{"formula": "Sr4ZnCd", "sg": "P4/nmm", "case": "on the lattice of Ba4ZnCd", "xc": "PBEsol", "mean nearest-neighbour (NN) spacing [Å]": 3.500, "average distance from the Sr site to the atoms in its nearest-neighbour shell [Å]": 3.911}
{"formula": "NaAlTe2", "sg": "I-42d", "case": "keeping the AgAlTe2 lattice", "xc": "PBEsol", "mean nearest-neighbour (NN) spacing [Å]": 2.626, "mean bond length between the Na site and its 4 nearest neighbours [Å]": 2.836}